[HSE06 on r²SCAN geometries] indium zinc oxide (amorphous, 5 In per 1 Zn), O atom (bonded to 3 In; to 3 In and 1 Zn without the defect; 2.49 Å from the defect) at interstitial H (charge -1; as H on metal; nearest metals Zn at 1.6 Å, In at 1.9 Å, In at 2.9 Å, Zn at 3.1 Å and In at 3.5 Å) (remark: such values missed their lab check; a learned potential made the glass; usually not the lowest form at this charge): ¹⁷O QCC (C_Q) = 5.99 MHz
[HSE06 on r²SCAN geometries] amorphous In-Ga-Zn-O (In:Ga:Zn = 3:1:2), O atom (neighbours Ga at 1.83 Å (which has 4 O), Zn at 1.86 Å (4 O), In at 2.08 Å (5 O); 3.05 Å from the defect) at an O vacancy holding one H (charge +1; as H on metal; the missing O was bonded to 2 In, 1 Ga and 1 Zn; nearest metals In at 2.0 Å, In at 2.2 Å, Ga at 2.3 Å, Zn at 2.9 Å and Ga at 3.3 Å) (remark: such values missed their lab check; a learned potential made the glass): ¹⁷O QCC (C_Q) = 5.41 MHz, quadrupole asymmetry parameter η = 0.25
[LAK on r²SCAN geometries] InGaZnO4 in the amorphous phase, O atom (bonded to 1 Ga and 2 Zn; to 1 In, 1 Ga and 2 Zn without the defect; 2.96 Å from the defect) at an O vacancy holding one H (charge -1; as H on metal; the missing O was bonded to 1 Ga and 2 Zn; nearest metals Ga at 1.7 Å, Zn at 1.9 Å, Zn at 2.1 Å, Ga at 3.2 Å and Ga at 3.6 Å) (remark: such values missed their lab check; a learned potential made the glass; it may ionize in a larger cell; metals trap two of the electrons, and in HSE06 such forms are almost never as stable as charge +1): ¹⁷O QCC (C_Q) = 3.58 MHz
[LAK on r²SCAN geometries] gallium zinc oxide (amorphous, 1 Ga per 2 Zn), O atom (bonded to 1 Ga and 2 Zn; to 1 Ga and 3 Zn without the defect; 3.39 Å from the defect) at an O vacancy holding one H (charge -1; as H on metal; the missing O was bonded to 1 Ga and 3 Zn; nearest metals Zn at 1.5 Å, Zn at 1.6 Å, Zn at 1.8 Å, Zn at 2.0 Å and Zn at 3.3 Å) (remark: such values missed their lab check; a learned potential made the glass; metals trap two of the electrons, and in HSE06 such forms are almost never as stable as charge +1): ¹⁷O QCC (C_Q) = 4.60 MHz